First-principles data

When TaOBr2I [No. 12] is calculated with rev-vdW-DF2, the mean distance from the Ta site to its 2 nearest neighbours is 1.934 Å.